Simulation summary

* gaseous Sn(OEt)4, name: tetraethoxotin: r2SCAN-D4//ωB97X-D3(BJ) (remark: not checked against measurements) vertical ionization potential 8.62 eV, adiabatic ionisation energy to the rearranged cation 8.13 eV, electron affinity E(optimized neutral) − E(optimized anion) 1.31 eV, anion vertical electron detachment energy (VEDE) 2.52 eV
* N2H4 adsorbed on Rh(111) precovered with 1.9 (EtCp) per nm², 1.57 nm² cell: RPBE//rev-vdW-DF2 (remark: the same calculation in rev-vdW-DF2 missed its lab check on clean surfaces; the clean surface's cell may differ in width) E_ads − E_ads(clean surface), positive if weaker 0.00 eV
* bulk SrF2 crystal (Fm-3m), etch reaction SrF2(s) + TMEDA(g) → SrF2(TMEDA)(g) (TMEDA = tetramethylethylenediamine): HSE06-D3(BJ)//r2SCAN+rVV10 (remark: only r2SCAN+rVV10 has a lab check's verdict) overall energy of reaction per atom etched 3.10 eV
* rhombohedral Sb2Te3 (R-3m), interstitial Pd, with the pure elements as reservoirs: hybrid DFT (HSE06) (remark: an unsure finite-size correction; a lower state may be missing; a hybrid suits this metal reservoir poorly; not checked against measurements) defect formation energy at mid-gap -0.12 eV, energetically most favorable charge state, Fermi level halfway between VBM and CBM 0.00 e, E_form at the VBM (q = 0) -0.12 eV
* indium gallium oxide (amorphous, 1 In per 5 Ga), O atom (neighbours Ga at 1.88 Å (which has 5 O), Ga at 1.88 Å (5 O), Ga at 1.97 Å (5 O)), defect-free, quenched sample 4, 1 eV broadening, energy scale calibrated to ZnO's measured peak: r2SCAN with a full core hole (remark: not checked against measurements; a learned potential made the glass) σ_peak (O K-edge absorption, 1st of 2 peaks) 1.36 Mb, cross section at the 2nd of 2 maxima in the O K-edge NEXAFS 0.83 Mb
* a-InGaZnO4 (cooling rate 3 K/ps), Zn atom (bonded to 5 O; 3.89 Å from the defect) at interstitial H (charge -1; as a hydroxyl; nearest metals Ga at 2.4 Å, Ga at 2.4 Å, Zn at 2.6 Å, Ga at 3.2 Å and Ga at 3.3 Å): HSE06 on r2SCAN geometries (remark: such values missed their lab check; a learned potential made the glass; it may ionize in a larger cell; metals trap two of the electrons, and in HSE06 such forms are almost never as stable as charge +1) C_Q(⁶⁷Zn) 18.3 MHz
* borophosphosilicate glass (BPSG) with 3 B and 2 P atoms per 14 Si atoms (Si28B6P4O75 cell), reaction Si-O + H2S → Si-SH + H-O of one molecule with one Si-O bond, at one 1.66 Å bond picked for a low transition state, with the attacked Si bonded to 4 O, and the leaving O to 1 P and 1 Si at an angle of 123° to the bond: transition-state theory on r2SCAN+rVV10 (remark: not checked against measurements; the glass is a bond-switching model; other bonds change too; may be several orders of magnitude too high; no tunnelling or back reaction) decadic logarithm of the rate coefficient in s⁻¹ for a molecule in the site neighbouring the bond at 25 °C -8.6
* W(110) + 3.5 Br nm⁻² (terrace), etch step *WBr4 + *Br → WBr5(g) (the W is an adatom, and takes Br from the terrace), 1.13 nm² cell: r2SCAN+rVV10 (remark: not checked against measurements; other bonds change too; the open-shell product is less sure) energy of reaction with the products at infinite separation 7.24 eV, product desorption energy 6.45 eV
* alpha-quartz SiO2 (P3221), Mg on Si's site next to interstitial Li, charge 0, spin 1/2, about C1 symmetry, nucleus: O with 2 Si at 1.60 to 1.63 Å, 2.53 Å from the atom with the most spin: r2SCAN on HSE06 geometries CQ(¹⁷O) -4.53 MHz, Voronoi atomic spin population ρ 0.064 electrons
* bare α-Al2O3(1-102), ordered monolayer of the alcohol C10H5F17O (R-OH → RO* + H*, R = 1H,1H,2H,2H-perfluorodecyl, H* on a surface anion): BEEF-vdW on rev-vdW-DF2 geometries (remark: not checked against measurements; a small difference, which magnifies errors) grafting energy per additional molecule between grafting densities of 2.05 and 2.74 nm⁻² (negative = favourable) -1.9 eV, grafting energy per additional molecule between grafting densities of 2.74 and 3.08 nm⁻² (negative = favourable) -3.1 eV
* free-standing (112) slab of tetragonal (P42/nmc) HfO2 with 7 cation layers, indexed on a 3.6 × 3.6 × 5.2 Å cell, bare: r2SCAN+rVV10 (remark: not checked against measurements) magnitude of the in-plane cation–anion polar displacement at the film center 0.106 Å, out-of-plane cation–anion polar displacement magnitude δ⊥ at the film center 0.000 Å
* gas-phase reaction SiF4 + Si(CH3)3(N(CH3)2) → SiF3N(CH3)2 + SiF(CH3)3: ωB97X-D3(BJ) interatomic distance R(Si-N) of the newly created bond in the first product 1.67 Å, Mayer's bond order for the new silicon-nitrogen bond in the first-listed product 1.26, Hirshfeld partial charge on the Si atom of the first product 0.60 e, r(Si–F) for the bond formed in the second product 1.62 Å, BO_Mayer(Si–F) of the new bond in product 2 1.07, Hirshfeld charge on Si in the second product 0.45 e
* the gas-phase protolysis W(OH)Cl5 + H2O → W(OH)2Cl4 + HCl: ωB97X-D3(BJ) entropy change of the reaction at 298 K and 1 bar -12.9 J/(mol K), ΣZPE(products) − ΣZPE(reactants) -4.5 kJ/mol
* bare tetragonal SrTiO3(001), SrO-ended, ordered monolayer of the thiol C10H5F17S (R-SH → RS* + H*, R = 1H,1H,2H,2H-perfluorodecyl, H* on a surface anion): BEEF-vdW on rev-vdW-DF2 geometries (remark: this kind of calculation missed its lab check) molecular areal density of lowest energy per molecule (candidates 1.65, 2.2 and 3.3) 1.65 molecules/nm²
* clean Si(111)-(2×2) with adatoms, reaction AsCl3(g) → AsCl2* + Cl* (dissociative adsorption; AsCl2 goes to the Si rest atom and Cl to the Si adatom) at an adatom and the nearest rest atom (bare Si and bare Si), 1.54 nm² cell: r2SCAN+rVV10 ΔE_ZPE of adsorption, prior to reaction 0.01 eV, change in zero-point energy from the separated reactants to the product 0.05 eV
* H-Ge(111) surface with each top Ge atom singly terminated, etch step (*Ge)2Ge(OH)2 + H2O(g) + H2O(g) → (*Ge)Ge(OH)3 + *GeH + H2O(g) (H2O breaking the Ge-Ge back bond, with a second H2O as the proton's relay; once the site has reacted with 1 H2O), 1.25 nm² cell: HSE06-D3(BJ)//r2SCAN+rVV10 (remark: r2SCAN+rVV10 missed its lab check on barriers) activation barrier relative to the adsorbed reactants 2.06 eV, transition-state energy relative to the separated reactants 1.10 eV, reverse barrier from the adsorbed products 1.10 eV